| Crystal | Case | Theory | Remark | Result |
|---|---|---|---|---|
| Si(100)-(2×1), with one OH and one H on each dimer, and every OH on the same side of the row | band of the antisymmetric Si-O stretch of O bonded to two Si (one mode per cell) at the reacting site after the step O-H* + SiMe3(NMe2) → O-SiMe3* + HNMe2, 1.2 nm² cell | r²SCAN+rVV10 | the product may have lower forms | mean length of the stretching bonds 1.649 Å; Cartesian force constant between the bond's two atoms (along the bond) 23.1 eV/Å² |
| (101)-oriented alpha-cristobalite SiO2 with 4.9 Q3 Si-OH surface sites per nm² | band of the Hf-H stretch of HfH bonded to five C, N and O (one mode per cell) at the reacting site after the step O-Hf(C5H5)(NMe2)2* → O-HfH(C5H5)(NMe2)* + MeN=CH2 (earlier: HfCp(NMe2)3 binds at O-H and loses NMe2 as HNMe2), simulation cell of 1.6 nm² | GGA-PBEsol | the product may have lower forms | mean length of the stretching bonds 1.910 Å |
| β-Si3N4(0001) with NH2 and NH coverages of 6.0 and 6.0 nm⁻² | band of the symmetric N-H stretch of weakly hydrogen-bonded NH2 bonded to Si (4 modes per cell) at the reacting site before the step N-H* + SiMe3(NMe2) → N-SiMe2(NMe2)* + CH4, simulation cell of 1.5 nm² | GGA-PBEsol | - | mean length of the stretching bonds 1.023 Å |